| formula | space group | system | method | remark | result | measured |
|---|---|---|---|---|---|---|
| HfMnIrGe | F-43m | - | MACE-MPA-0+D3(BJ) (machine-learned potential) | - | bulk modulus 193 GPa | - |
| CN | Pnnm | P = 4 GPa | TASK | - | hole mass (harmonic mean over directions) 0.535 m_e | - |
| GaAlCu3NiHf2 | P3m1 | (0001) plane strained biaxially by +2.25% | HSE | - | density of states within about 0.4 eV of the Fermi level 0.298 states/eV per atom | - |
| C10H12P2O8S2 | P-1 | - | r²SCAN | - | calculated band gap 3.4 eV | - |
| BiAlBa6Sb | P-6 | - | TASK | - | density of states within about 0.2 eV of the Fermi level 0.704 states/eV per atom | - |
| Al4Pt2NiRh | Imm2 | -2.4% strain applied along the [010] axis | r²SCAN | doubtful: the k-mesh, or the interpolation on it, may be too coarse | energy relative to the unstrained cell 0.193 meV/atom; uniaxial stress, positive in tension -0.299 GPa | - |
| TaAlCa2O6 | Fm-3m | at the lattice parameters of Sr2AlTaO6 | r²SCAN | - | calculated smallest direct gap 4.028 eV | - |
| Nb2Ti | Cmcm | (100) plane strained biaxially by -2% | SevenNet-l3i5 (machine-learned potential) | - | energy relative to the unstrained cell 4.755 meV/atom; mean in-plane stress, positive in tension -2.112 GPa | - |
| Ta2P3 | C2/m | - | r²SCAN | - | energy of formation -0.7 eV/atom | - |
| Zr3TiC2Ga2 | P3m1 | - | GGA-PBEsol | - | volume 16 Å³/atom | - |
| beta-silicon carbide | - | (111) plane strained biaxially by +1% | GFN1-xTB (tight binding) | - | mean electron mass 0.43 m_e | unstrained SiC (3C, F-43m): electron mass = 0.32 m_e (conductivity) |
| double perovskite YBa2SbO6 | - | [110]–[001] shear strain: +2.25% | HSE | doubtful | hole mass (harmonic mean over directions) 1.326 m_e | - |
| HfTeHI | R3m | - | HSE06+D3 | - | lattice constant a 3.715 Å; lattice constant c 22.48 Å; density 8.044 g/cm³; mean distance to the nearest neighbour 2.519 Å; shortest distance from Hf to its first shell of neighbours 2.146 Å; longest distance from Hf to its first shell of neighbours 2.146 Å | - |
| AlInO3 | R3c | - | GW (G0W0 from r2SCAN) | - | calculated smallest direct gap 4.529 eV | - |
| Cu2Ba4S5O | C2/m | - | PBEsol+DMFT | - | largest lasting moment of a d shell in the paramagnet 0.011 μB; largest instantaneous moment of a d shell 0.499 μB | - |
| NiMo8 | I4/mmm | - | SevenNet-0 (machine-learned potential) | - | volume 15 Å³/atom | - |
| Pd5Co3 | P4/mmm | - | PBEsol+SOC | - | net moment 0.9 μB/atom | - |
| AlIn3N2As2 | Pm | - | PET-MAD-S 1.6 (machine-learned potential) | - | energy of formation -0.2 eV/atom | - |
| Na2SrBe2F8 | R-3m | +1.2% shear strain between [11-20] and [1-100] | GGA-PBEsol | doubtful: the cell's symmetry or starting geometry may have kept it from a lower structure | hole mass (harmonic mean over directions) 4.383 m_e; energy relative to the unstrained cell -0.251 meV/atom | - |
| FeCaRbCsH6 | P3m1 | - | PET-OMat-S (machine-learned potential) | - | energy of formation -0.3 eV/atom | - |
| Sn3Si2GeN8 | Cm | P = 10 GPa | r²SCAN | - | hole mass (harmonic mean over directions) 0.709 m_e | - |
| CrMo3N4 | R-3m | - | WC | doubtful: it includes the strain energy of another functional's geometry | energy of formation -0.6 eV/atom | - |
| HfSc5N6 | C2/m | - | PET-OMAD-S (machine-learned potential) | - | volume 11 Å³/atom | - |
| NiVSi3 | P2/m | at the lattice parameters of HfNiSi3 | r²SCAN | - | density of states within about 0.2 eV of the Fermi level 0.389 states/eV per atom; spin polarisation near the Fermi level 34.76 %; largest spin moment on one atom 2.121 μB | - |